Calculated properties

compound; symmetry; method; wavenumber of the softest optical phonon [cm⁻¹]; highest phonon frequency [cm⁻¹]
Cs2KBiBr6; #14; r2SCAN+rVV10; 22; 181